Computed values

Task: estimate the transition-state theory on optB88-vdW//r2SCAN+rVV10 result for hydridodimethylaluminium adsorbed on a full inhibitor layer of aniline (bound by aniline → C6H6N* + ½ H2; 5.4 per nm²), less one molecule per cell, on bare Cu(111) (1.48 nm² cell) (remark: not checked against measurements; with estimated vibrations).
Answer: Arrhenius activation energy of molecular desorption (250 °C) 0.59 eV, log10 of the rate constant of molecular desorption in s⁻¹ (150 °C) 9.2, log10 of the rate constant of molecular desorption in s⁻¹ (250 °C) 10.6 and log10 of the rate constant of molecular desorption in s⁻¹ (350 °C) 11.5

Q: What does HSE06-D3(BJ)//r2SCAN+rVV10 give for the reaction O-H* + AlHMe2 → O-AlHMe* + CH4 (AlHMe2 = hydridodimethylaluminium) on non-crystalline SiO2 with 4.1 surface OH groups per square nanometer (supercell area of 1.45 nm²) (remark: r2SCAN+rVV10 missed its lab check on barriers; one patch of a glass that a learned potential made; the slab has a lower form)?
A: The activation barrier (from the adsorbed state) is 0.41 eV and the transition-state energy (relative to the separated reactants) is -0.95 eV.

Q: What does transition-state theory on rev-vdW-DF2//r2SCAN+rVV10 give for Ge2H6 adsorbed on amorphous HfO2 with 6.7 OH per nm² (1.19 nm² cell, gas at 10 Pa) (remark: not checked against measurements; one patch of a glass that a learned potential made)?
A: The log10 of the equilibrium fractional coverage by the intact molecule, ignoring reactions (250 °C) is -7.4.

Q: What does rev-vdW-DF2//r2SCAN+rVV10 give for (tert-butylimido)tris(dimethylamido)tantalum adsorbed on a full inhibitor layer of aniline (bound by aniline → C6H6N* + ½ H2; 2.7 per nm²) on bare (110) face of tungsten (supercell area of 1.48 nm²) (remark: not checked against measurements)?
A: The molecular adsorption energy (negative if bound) is -0.84 eV.